Computed values

Compound	Space group	Case	Functional	Remark	Result
α-quartz O<sub>2</sub>Si	-	substitutional Al on the Si site complexed with substitutional Al on the Si site (Al<sub>Si</sub>–Al<sub>Si</sub>), charge -1, spin 1/2, about C1 symmetry, nucleus: O with 1 Si at 1.58 Å and 1 Al at 1.71 Å, 2.67 Å from the atom with the most spin	PBEsol on HSE06 geometries	-	¹⁷O A<sub>iso</sub> -9.27 MHz; ¹⁷O anisotropic hfi parameter (A∥ − a)/2 -15.5 MHz; nuclear quadrupole coupling constant of ¹⁷O -2.79 MHz; atomic spin population (Voronoi partitioning) 0.098 electrons
m-HfO<sub>2</sub>	-	Ta interstitial (Ta<sub>i</sub>), charge +2, spin 1/2, about C1 symmetry, nucleus: O with 1 Ta at 2.10 Å and 3 Hf at 2.13 to 2.21 Å, 2.1 Å from the atom with the most spin	PBEsol on HSE06 geometries	-	¹⁷O A<sub>iso</sub> 0.36 MHz; ¹⁷O anisotropic hfi parameter (A∥ − a)/2 -5.11 MHz; nuclear quadrupole coupling constant of ¹⁷O 1.97 MHz; atomic spin population (Voronoi partitioning) 0.054 electrons
GaInO<sub>4</sub>Zn	P2/m, no. 10	substitutional Mn on the Ga site (Mn<sub>Ga</sub>), Ga and Zn ordered in rows, charge +2, spin 1, about Cs symmetry, nucleus: O with 1 Mn at 1.73 Å, 1 Ga at 2.04 Å and 1 Zn at 2.14 Å, 1.73 Å from the atom with the most spin, mean of 2 alike	DD-PBE0 on HSE06 geometries	-	¹⁷O A<sub>iso</sub> -4.30 MHz; ¹⁷O anisotropic hfi parameter (A∥ − a)/2 -10.2 MHz; nuclear quadrupole coupling constant of ¹⁷O 7.27 MHz; atomic spin population (Voronoi partitioning) -0.001 electrons
alpha-Al<sub>2</sub>O<sub>3</sub>	R-3c, no. 167	Cu interstitial (Cu<sub>i</sub>), charge +2, spin 1/2, about Ci symmetry, nucleus: O with 4 Al at 1.89 to 2.08 Å and 1 Cu at 2.06 Å, 2.06 Å from the atom with the most spin, mean of 2 alike	r2SCAN on HSE06 geometries	in a test radical the isotropic part was over 25% off the all-electron value	¹⁷O A<sub>iso</sub> 4.87 MHz; ¹⁷O anisotropic hfi parameter (A∥ − a)/2 -0.52 MHz